With DFT-r2SCAN, we obtain for Y4LaIn3O12 (P-1) an electron effective mass of 0.44 m_e.
With DFT-r2SCAN, we obtain for monoclinic Pb4S3Te (C2/m) (under uniaxial strain of +1.5% in the [100] direction) an electron effective mass of 0.17 m_e.
Calculations on trigonal Sb3AlN2As2 (P3m1) with DFT-HSE06 yield an electron effective mass of 0.52 m_e.
Calculations on NaBrF (I4/mmm) (on the lattice of NaClF) with r²SCAN-L yield an electron effective mass of 0.78 m_e.
With r²SCAN-L, we obtain for monoclinic C5H10F6N2O4Se2 (P21/c) an electron effective mass of 7.65 m_e.
With rev-vdW-DF2, we obtain for monoclinic BiPbSbTe4 (P21/m) an electron effective mass of 0.10 m_e.
Calculations on scheelite lutetium niobate with SCAN yield an electron effective mass of 2.13 m_e.
Calculations on monoclinic Pt2K4Te3Se (Cm) with AM05 (remark: doubtful) yield an electron effective mass of 0.40 m_e.
With rVV10, we obtain for GaNF (C2/m) (remark: doubtful) an electron effective mass of 1.60 m_e.
With DFT-HSE06, we obtain for tetragonal In2AgLiSe4 (I-4) (+2% isotropic strain within the (100) plane) an electron effective mass of 0.17 m_e.
Calculations on monoclinic CH3Br (P21/c) with HSE06+D3(BJ) yield an electron effective mass of 1.31 m_e.
With rev-vdW-DF2, we obtain for trigonal Ga7InSe5S3 (P3m1) (pressure: 1.5 GPa) an electron effective mass of 0.13 m_e.
With r²SCAN+rVV10, we obtain for triclinic NiSe5SF2 (P1) (remark: doubtful: two programs disagree under rev-vdW-DF2) an electron effective mass of 1.18 m_e.
With GLLB-SC, we obtain for monoclinic SnTi3O8 (P2) (under uniaxial strain of +1.5% in the [100] direction) an electron effective mass of 1.53 m_e.
Calculations on rhombohedral VS2H (R3m) with HSE06+D3 yield an electron effective mass of 0.84 m_e.
With GLLB-SC, we obtain for monoclinic Ga2F3 (C2/m) (pressure: 4 GPa) an electron effective mass of 0.64 m_e.
With rVV10, we obtain for MnGeO4 (C2/m) (remark: doubtful) an electron effective mass of 0.78 m_e.
With TASK, we obtain for trigonal AlFeNaH6 (P312) (+1.5% isotropic strain within the (0001) plane) an electron effective mass of 1.14 m_e.
With BLYP, we obtain for triclinic ScYLi2Te4 (P-1) (remark: doubtful: the gap is so narrow that the bands may be inverted) an electron effective mass of 0.34 m_e.
With GLLB-SC, we obtain for triclinic SnBe2GePAs3 (P1) an electron effective mass of 0.33 m_e.
Calculations on tetragonal Zr3SiO8 (I-42m) with vdW-DF (remark: doubtful) yield an electron effective mass of 1.68 m_e.
With DFT-PBEsol, we obtain for cubic TaPb2ScO6 (pressure: 6 GPa) an electron effective mass of 0.26 m_e.
With DFT-r2SCAN, we obtain for cubic Pb2HfBaO6 (F-43m) an electron effective mass of 0.37 m_e.
Calculations on trigonal Mo2W2SSe7 (P3m1) (+1.5% isotropic strain within the (0001) plane) with GLLB-SC yield an electron effective mass of 0.66 m_e.
With DFT-r2SCAN, we obtain for monoclinic ScBr2I (C2/m) (+2.4% isotropic strain within the (001) plane) (remark: doubtful) an electron effective mass of 1.86 m_e.
With DFT-PBEsol, we obtain for PbTi2SnO6 (Fm-3m) (remark: doubtful) an electron effective mass of 0.64 m_e.
With DFT-PBEsol, we obtain for rhombohedral B5PAs3Sb (R3m) (+1% (0001) biaxial strain, out-of-plane dimension fixed) an electron effective mass of 0.33 m_e.
With DFT-PBEsol, we obtain for trigonal V2MnBaAgNaO8 (P3m1) an electron effective mass of 1.21 m_e.
With DFT-r2SCAN, we obtain for orthorhombic AgLuSrSSe2 (Cmcm) an electron effective mass of 0.56 m_e.
With DFT (LDA), we obtain for orthorhombic Zn3Mg2S4Se (Imm2) an electron effective mass of 0.18 m_e.
With DFT-PBEsol, we obtain for Rb2CaSe2O8 (R-3m) an electron effective mass of 0.50 m_e.
Calculations on monoclinic AuKRbP (P21/m) with DFT-r2SCAN yield an electron effective mass of 0.33 m_e.